DFT results

## tantalum diselenide (TaSe2) (#166)
rVV10 results
lowest zone-centre optic mode frequency (negative when imaginary): 132.5 1/cm

## B11 TiAg
LDA results
lowest zone-centre optic mode frequency (negative when imaginary): 101.0 1/cm

## BaTiN2 (P4/nmm)
GGA-PBEsol results
lowest zone-centre optic mode frequency (negative when imaginary): 81.05 1/cm

## Ca1 K2 Mg1 P2 (#115)
r²SCAN results
lowest zone-centre optic mode frequency (negative when imaginary): 83.82 1/cm
isotropic average of the lattice thermal conductivity tensor at 300 K: 2.005 W m⁻¹ K⁻¹
phonon thermal conductivity κph in the plane normal to c at 300 K: 2.255 W m⁻¹ K⁻¹
lattice thermal conductivity κL along c at 300 K: 1.505 W m⁻¹ K⁻¹
mean phonon thermal conductivity κph at 300 K, excluding phonon-isotope scattering: 2.017 W m⁻¹ K⁻¹

## Ag2 In1 S4 Sc1 (#82)
GGA-PBEsol results
lowest zone-centre optic mode frequency (negative when imaginary): 31.10 1/cm
mean high-frequency relative permittivity: 7.161
n_avg (long-wavelength limit, mean over directions): 2.676
Δn (ne − no): 0.011

## C1 Ti1 W1 (#8)
GGA-PBEsol results
lowest zone-centre optic mode frequency (negative when imaginary): 132.9 1/cm
electron-phonon coupling constant λ: 0.292
electron MFP at 300 K: 4.704 nm

## Cu1 Ga1 Y2 (#225)
HSE06 results
lowest zone-centre optic mode frequency (negative when imaginary): 78.32 1/cm

## Al1 Ca2 Ge1 (#63)
HSE06 results
lowest zone-centre optic mode frequency (negative when imaginary): 106.2 1/cm